{"formula": "Sr2CaMgSn2", "sg": "Pmc21", "xc": "hybrid DFT (HSE06)", "net spin moment [μB per atom]": 0.00}
{"formula": "K3AlO3", "sg": "C2/m", "xc": "DFT (r2SCAN)", "volume [A^3/atom]": 17.2}
{"formula": "Cs4SrCdSe4", "sg": "I222", "xc": "HSE06, on r2SCAN+rVV10's cells", "dE_g/dP (HSE06) [meV per GPa]": 161, "dE_g/d(ln V) (HSE06) [eV]": -3.05}
{"formula": "LaScTa2N5", "sg": "Cmcm", "xc": "DFT (PBE)", "net spin moment [μB per atom]": 0.00}
{"formula": "Li7Zn2F11", "sg": "P1", "xc": "TASK", "calculated E_g^dir − E_g (TASK) [eV]": 0.07}
{"formula": "RaPtO3", "sg": "P63mc", "case": "(11-20) surface, against: water", "xc": "r2SCAN+rVV10", "ionisation energy I at the semilocal level [eV]": 5.20, "depth of the conduction band minimum below the vacuum level in semilocal DFT [eV]": 2.91, "driving force for photocatalytic hydrogen evolution at pH 7 (semilocal DFT) [eV]": 1.12, "energy of the water oxidation level at pH 7 relative to the valence band maximum with a nonhybrid functional [eV]": -0.05, "limiting driving force for water splitting at pH 7 (semilocal DFT) [eV]": -0.05}
{"formula": "ArBeB2O3F2", "sg": "R32", "xc": "hybrid DFT (HSE06)", "volume [A^3/atom]": 17.1}
{"formula": "kutnahorite (CaMn(CO3)2)", "xc": "constrained RPA (on PBEsol's bands without spin)", "constrained-RPA on-site interaction U for the frontier d manifold [eV]": 5.0, "cRPA Hund's coupling J for the frontier d bands [eV]": 0.52, "U/W for the frontier d manifold in the constrained random-phase approximation": 3.96, "energy cost of moving an electron between two ions divided by the hopping broadening of its orbitals": 16.82}
{"formula": "NbVP", "sg": "Pnma", "xc": "DFT (r2SCAN)", "modulus of elasticity in shear [GPa]": 120, "elastic modulus [GPa]": 305}
{"formula": "LaPt2Si2", "sg": "P4/nmm", "xc": "DFT (r2SCAN)", "crystallographic density D_x [g/cm^3]": 10.62, "E_compound − E_competing phases [meV/atom]": -88, "cohesion energy [eV atom⁻¹]": 6.11, "DOS at the Fermi level [per eV per atom]": 0.49}
{"formula": "LaAuS2", "sg": "P21/c", "xc": "DFT (r2SCAN)", "formation energy [eV atom⁻¹]": -1.59}
{"formula": "Li4PbO4", "sg": "Cmcm", "measured": "density = 4.98 g/cm³ (orthorhombic)", "xc": "DFT (r2SCAN)", "crystallographic density D_x [g/cm^3]": 5.08, "E_compound − E_competing phases [meV/atom]": -13, "cohesion energy [eV atom⁻¹]": 4.02}
{"formula": "Tl2LuInTe4", "sg": "I-42m", "xc": "hybrid DFT (HSE06)", "calculated E_g^dir [eV]": 1.48, "crystallographic density D_x [g/cm^3]": 7.27, "E_compound − E_competing phases [meV/atom]": 91}
{"formula": "Pb2BeF6", "sg": "C2", "xc": "DFT (PBE)", "net spin moment [μB per atom]": 0.00}
{"formula": "CoTiO2(OH)3", "sg": "P1", "case": "compare: mixture", "xc": "DFT (PBEsol)", "PBEsol equilibrium volume [A^3/atom]": 8.46, "E_f (PBEsol) [eV atom⁻¹]": -1.667}
{"formula": "LiBaPrTe3", "sg": "Cmcm", "xc": "DFT (PBE)", "crystallographic density D_x [g/cm^3]": 5.35, "E_compound − E_competing phases [meV/atom]": -13}
{"formula": "LiCuGe3Te4", "sg": "R3m", "xc": "r2SCAN+D4", "volume [A^3/atom]": 25.1}
{"formula": "Rb3CrI5Cl", "sg": "Amm2", "xc": "r2SCAN with spin-orbit coupling in second variation", "orbital moment m_L of the most magnetic atom calculated with r²SCAN [μ_B]": 0.070}
{"formula": "MnCo3N", "sg": "Pm-3m", "xc": "DFT (PBE)", "crystallographic density D_x [g/cm^3]": 7.68, "E_compound − E_competing phases [meV/atom]": 83, "cohesion energy [eV atom⁻¹]": 4.88, "DOS at the Fermi level [per eV per atom]": 0.42}
{"formula": "BaPdIn2", "sg": "Cmcm", "xc": "DFT (r2SCAN)", "volume [A^3/atom]": 27.3}
{"formula": "KTaO2", "sg": "R-3m", "xc": "r2SCAN+rVV10", "volume [A^3/atom]": 12.5}
{"formula": "GaAl4As5", "sg": "P21", "xc": "r2SCAN+rVV10", "volume [A^3/atom]": 22.7}
{"formula": "LaIrAl4Si2", "sg": "P4/mmm", "xc": "DFT (r2SCAN)", "crystallographic density D_x [g/cm^3]": 5.62, "E_compound − E_competing phases [meV/atom]": -63, "cohesion energy [eV atom⁻¹]": 5.06, "DOS at the Fermi level [per eV per atom]": 0.28}
{"formula": "Cu(IO3)3", "sg": "P63", "xc": "r2SCAN+rVV10", "volume [A^3/atom]": 14.0}
{"formula": "SrAgGe", "sg": "P63/mmc", "case": "no spin", "xc": "DFT (r2SCAN)", "volume [A^3/atom]": 25.9}
{"formula": "InIr3S6", "sg": "P2", "xc": "DFT (r2SCAN)", "calculated band gap E_g [eV]": 0.58}
{"formula": "VOF", "sg": "Pmn21", "xc": "r2SCAN+U", "volume [A^3/atom]": 11.0}
{"formula": "HfNiBC", "sg": "Cmcm", "xc": "DFT (r2SCAN)", "crystallographic density D_x [g/cm^3]": 10.25, "E_compound − E_competing phases [meV/atom]": 237, "cohesion energy [eV atom⁻¹]": 6.68, "DOS at the Fermi level [per eV per atom]": 0.49}
{"formula": "Li3Ca4Zn5", "sg": "P-6m2", "xc": "DFT (PBE)", "formation energy [eV atom⁻¹]": -0.19}
{"formula": "ScPtZn", "sg": "P63/mmc", "xc": "DFT (r2SCAN)", "volume [A^3/atom]": 16.8}
{"formula": "Rb2ScReH6", "sg": "Fm-3m", "xc": "the learned potential PET-MAD, at its own relaxed structure and not DFT's", "MLIP-relaxed volume [A^3/atom]": 12.91, "E_f (MLIP energies, MLIP-relaxed geometries) [eV atom⁻¹]": 0.027, "machine-learned force field energy above the hull of competing phases at MLFF-optimised geometries [meV/atom]": 454}
{"formula": "LaAuTe", "sg": "P-62m", "xc": "DFT (PBE)", "formation energy [eV atom⁻¹]": -1.16}